First-principles data

- HexSH adsorbed on bare Ru(0001), adsorbed as the whole molecule, 0.99 per square nanometre: r2SCAN+rVV10 (remark: this method missed its lab check; at best metastable, as a reacted form is lower in r2SCAN+rVV10) adsorption energy (negative if bound) -2.32 eV
- amorphous SiO2 with 4.1 OH per nm², carrying the product of O-H* + MoO2Br2 → O-MoO2Br* + HBr, H2 adsorbed, 1.45 nm² cell, gas at 10 Pa: transition-state theory on r2SCAN+rVV10 (remark: not checked against measurements; one patch of a glass that a learned potential made; the slab has a lower form) log10 of the equilibrium fractional coverage by the intact molecule, ignoring reactions (250 °C) -7.5
- amorphous-phase InGaZnO₄, In atom (with a share of the trapped electrons; neighbours O at 2.10, 2.14, 2.17 and 2.38 Å; nearest metal In at 2.80 Å; 2.7 Å from the defect) at interstitial H (charge -1; as a hydroxyl; nearest metals Zn at 2.2 Å, Ga at 2.4 Å, Ga at 2.6 Å, In at 2.7 Å and Ga at 3.1 Å): DFT (r2SCAN) (remark: not checked against measurements; a learned potential made the glass; the structure isn't a minimum in HSE06; metals trap two of the electrons, and in HSE06 such forms are almost never as stable as charge +1; includes a lasting rearrangement of the glass; without the cell's charged background, about 0.2 eV higher per unit of positive charge; with the core hole its sign may differ) initial-state In 1s binding-energy shift (relative to its element's mean in the defect-free film) 0.13 eV, initial-state In 1s binding-energy shift (relative to the same atom without the defect) 0.28 eV
- monoclinic HfO2 (space group P21/c), N migration by the vacancy mechanism, path: the lowest for long-range travel along one line, on O's site, paired with a vacancy of O, charge +1: DFT (r2SCAN) (remark: a rival form or path lies close; not checked against measurements) migration barrier at a hydrostatic volume change of -1.5% 2.253 eV, migration barrier at a hydrostatic volume change of +1.5% 2.365 eV, migration barrier at -2% biaxial strain in the (001) plane 2.211 eV, migration barrier at +2% biaxial strain in the (001) plane 2.315 eV, migration barrier at -1% strain under uniaxial stress along [100] 2.295 eV, migration barrier at +1% strain under uniaxial stress along [100] 2.326 eV
- SiH3F adsorbed on Si-terminated IrSi(011) (axes b < a < c): rev-vdW-DF2 (remark: this method missed its lab check; some starts fell apart, so it may be short-lived) adsorption energy (negative if bound) -0.29 eV, formation energy (against HF(g), SiH4(g) and H2(g)) -1.39 eV